| crystal | system | method | remark | result |
|---|---|---|---|---|
| HCl on the (0001) face of α-quartz SiO$_{2}$ with 9.7 F per nm² | not dissociated, surface concentration 0.70E14 cm-2 | r2SCAN+rVV10 | - | E$_{def}$(surface) 0.02 eV; deformation energy of the adsorbate 0.00 eV; interaction energy of the deformed adsorbate and surface -0.24 eV; change in nonlocal dispersion energy on adsorption -0.10 eV; adsorption ΔZPE 0.03 eV; top harmonic vibrational wavenumber of the adsorbate 2937 1/cm |
| acetic acid adsorbed on Si(111), with one H on each top Si atom | not dissociated, surface concentration 0.87E14 cm-2 | r2SCAN+rVV10 | at best metastable, as a reacted form is lower in r2SCAN+rVV10 | E$_{def}$(surface) 0.01 eV; deformation energy of the adsorbate 0.00 eV; interaction energy of the deformed adsorbate and surface -0.24 eV; change in nonlocal dispersion energy on adsorption -0.15 eV |
| SiH$_{3}$Cl adsorbate on a bare α-Al$_{2}$O$_{3}$(0001) slab | not dissociated, surface concentration 0.73E14 cm-2 | r2SCAN+rVV10 | partly dissociated, with a bond stretched by over 18%; at best metastable, as a reacted form is lower in r2SCAN+rVV10; a bond of the surface opens | E$_{def}$(surface) 1.85 eV; deformation energy of the adsorbate 4.07 eV; interaction energy of the deformed adsorbate and surface -7.58 eV; change in nonlocal dispersion energy on adsorption -0.27 eV; adsorption ΔZPE 0.09 eV; top harmonic vibrational wavenumber of the adsorbate 2327 1/cm |
| SiH4 adsorbed on hydroxylated monoclinic HfO2(-111), with 2.3 terminal OH and 2.3 bridging OH per nm² | coverage 0.76 per nm², intact | r2SCAN+rVV10 | - | E$_{def}$(surface) 0.75 eV; deformation energy of the adsorbate 2.01 eV; interaction energy of the deformed adsorbate and surface -3.33 eV; change in nonlocal dispersion energy on adsorption -0.26 eV; adsorption ΔZPE 0.11 eV; top harmonic vibrational wavenumber of the adsorbate 2256 1/cm |
| pyridine adsorbed on bare Si0.5Ge0.5(100), with buckled dimers (p(2×2)) | not dissociated, surface concentration 0.82E14 cm-2 | r2SCAN+rVV10 | one random arrangement of the alloy | E$_{def}$(surface) 0.26 eV; deformation energy of the adsorbate 0.05 eV; interaction energy of the deformed adsorbate and surface -2.26 eV; change in nonlocal dispersion energy on adsorption -0.31 eV |
| SiH3(NMe2) adsorbed on TiN(111), with a full layer of O in the places of the next N, and H on one O in three | not dissociated, surface concentration 1.08E14 cm-2 | r2SCAN+rVV10 | an idealized termination | E$_{def}$(surface) 0.24 eV; deformation energy of the adsorbate 0.08 eV; interaction energy of the deformed adsorbate and surface -1.26 eV; change in nonlocal dispersion energy on adsorption -0.38 eV |
| Sn(NMe2)4 adsorbed on bare cubic TaN(100), distorted | not dissociated, surface concentration 0.65E14 cm-2 | r2SCAN+rVV10 | the thin slab distorts; the surface is metastable, as it has a lower form; at best metastable, as a reacted form is lower in r2SCAN+rVV10 | E$_{def}$(surface) 0.48 eV; deformation energy of the adsorbate 1.58 eV; interaction energy of the deformed adsorbate and surface -5.64 eV; change in nonlocal dispersion energy on adsorption -1.21 eV |
| 1,3-butadiene adsorbed on bare Cu(111) | not dissociated, surface concentration 1.14E14 cm-2 | r2SCAN+rVV10 | - | E$_{def}$(surface) 0.16 eV; deformation energy of the adsorbate 0.40 eV; interaction energy of the deformed adsorbate and surface -1.68 eV; change in nonlocal dispersion energy on adsorption -0.47 eV |
| NH$_{3}$ on Ru(0001)-(1×1)-H with H in fcc hollow sites | not dissociated, surface concentration 0.99E14 cm-2 | r2SCAN+rVV10 | - | E$_{def}$(surface) 0.25 eV; deformation energy of the adsorbate 0.01 eV; interaction energy of the deformed adsorbate and surface -0.66 eV; change in nonlocal dispersion energy on adsorption -0.18 eV; adsorption ΔZPE 0.12 eV; top harmonic vibrational wavenumber of the adsorbate 3567 1/cm |